Calculations on ruthenium (space group P63/mmc) (uniaxial tension along [0001] superimposed on a constant hydrostatic pressure of 8 GPa, other stress components relaxed, stress and strain relative to the hydrostatic state) with r²SCAN (remark: past the first instability in r2SCAN) yield a shortest Ru-Ru distance (among the unstrained crystal's neighbours, at the highest stress) of 2.6 Å and a longest Ru-Ru distance (among the unstrained crystal's neighbours, at the highest stress) of 2.91 Å.